DFT results

Crystal & Case & Method & Remark & E$_{mix}$ (reference: In$_5$GaSe$_6$ and Al$_5$GaSe$_6$ sheets of the same type) [meV/atom] \\
\hline
Al$_3$GaIn$_2$Se$_6$ & free-standing 2D crystal & PBE+D3(BJ) & doubtful: it includes the strain energy of another functional's geometry & -10.57 \\